DFT results

compound; system; method; remark; result
adatom of boron on the CoAl(110) surface terminated by a mixed aluminum–cobalt layer; 1.5 B atoms/nm², most stable site; r2SCAN+rVV10 on rescaled rev-vdW-DF2 geometries; "the same calculation in rev-vdW-DF2 missed its lab check on pure metals; the slab may have a lower magnetic state"; adsorption energy (B taken from gaseous BH3 minus 3/2 H2, negative if exothermic) -1.01 eV
one H2S molecule on suspended monolayer h-BN containing an 16-atom pore of four rings fused as in pyrene, edged by 10 atoms each terminated with one H; the relaxed defect's two sides differ, and one is called the upper; rev-vdW-DF2 on r2SCAN+rVV10 geometries; r2SCAN+rVV10 missed its lab check on the few such cases measured; adsorption energy (in its physisorption well on the upper side, negative if bound) -0.300 eV